First-principles data

hybrid DFT (HSE06) run on monoclinic hafnium dioxide (P2_1/c, no. 14), Lu–Y complex (LuHf–YHf) (remark: the host may rearrange around Lu_Hf–Y_Hf(+1)) finished: total spin moment for q = +1 = 1 μ_B